DFT results

Formula; Space group; Method; Result
CeMoN₄Sr; P2₁/m; r²SCAN shifted to the HSE06 gap; "calculated onset above band gap 0.00 eV; onset of direct absorption at 10 per μm 2.50 eV; direct absorption at 589 nm 0.00 per μm; efficiency of an ideal solar cell 0.5 μm thick by direct absorption 16.8 %"
Co₇Ge; Pmm2; r²SCAN; "nearest neighbours (Co–Co) 2.45 Å; nearest neighbours (Co–Ge) 2.48 Å"